formula	symmetry	functional	orbital moment of the most magnetic atom in r2SCAN [μB]
Fe3Ge	I4/mmm	r2SCAN with spin-orbit coupling in second variation	0.063
FePdPt	I4mm	r2SCAN with spin-orbit coupling in second variation	0.047
Mn3CuPo4	P4/nmm	r2SCAN with spin-orbit coupling in second variation	0.105
ThHf2Fe9	R-3m	r2SCAN with spin-orbit coupling in second variation	-0.036
CrPoI	F-43m	r2SCAN with spin-orbit coupling in second variation	0.064
TaFe3	P4/mmm	r2SCAN with spin-orbit coupling in second variation	0.063
Fe4CoB2P	I4/mcm	r2SCAN with spin-orbit coupling in second variation	0.042
La2MnN2	I4/mmm	r2SCAN with spin-orbit coupling in second variation	-0.001
η-Mn3N2	-	r2SCAN with spin-orbit coupling in second variation	-0.004
TaFe4Si	Cmc21	r2SCAN with spin-orbit coupling in second variation	0.076
FeCoGe4	P4/nbm	r2SCAN with spin-orbit coupling in second variation	0.064
Fe4N	P-4m2	r2SCAN with spin-orbit coupling in second variation	0.046
Fe4C	I4/mmm	r2SCAN with spin-orbit coupling in second variation	0.050
tau-MnAl	P4/mmm	r2SCAN with spin-orbit coupling in second variation	0.006